First-principles data

Within r²SCAN, Ce2PdS4 [Fdd2] is found to have a C11 of 108 GPa, a C12 of 53.2 GPa, a C13 of 44.7 GPa, a C22 of 132 GPa, a C23 of 46.9 GPa and a C33 of 107 GPa.